* ordered Hf0.75Zr0.25O2 [No. 2]: r2SCAN meta-GGA volume 11.6 Å³/atom
* MgRuO4 [P21/c]: r2SCAN meta-GGA density 4.90 g/cm³, cohesive energy 4.81 eV/atom, states at Fermi level 0.121 per eV per atom
* Cu2SnSe2S [No. 36]: HSE06 hybrid DFT calculated least direct gap 0.46 eV, calculated band gap with spin-orbit coupling 0.44 eV
* Sc4ZrN4 [I4/m], (310) surface: r²SCAN+rVV10 surface energy 1.69 J/m2
* MgTaPt6 [No. 123]: r2SCAN meta-GGA elongation of the equilibrium shape 1, flatness of the equilibrium shape 1.12, mean surface energy of the equilibrium shape 2.11 J/m², formation energy of a 5 nm particle -0.508 eV per atom, sphericity of the equilibrium shape 0.94
* double perovskite Ba2NiWO6: r²SCAN+U shear modulus 77 GPa, Young's modulus 196 GPa
* Ho4Ni3Zn [No. 25]: r2SCAN meta-GGA volume 20.0 Å³/atom
* AuIn32As7P24 [No. 35]: r²SCAN+rVV10 volume 26.1 Å³/atom
* RbLaCdS3 [No. 63]: HSE06 hybrid DFT calculated least direct gap 3.51 eV
* Bi3InSe6 [No. 160]: r²SCAN+rVV10 shear modulus 16 GPa, Young's modulus 41 GPa
* α-Ti [No. 194], spin polarization neglected: r²SCAN+rVV10 formation energy 0.02 eV/atom
* Si7C [No. 215]: r2SCAN meta-GGA density 2.50 g/cm³, energy above competing phases 261 meV/atom, cohesive energy 4.85 eV/atom, states at Fermi level 0.02 per eV per atom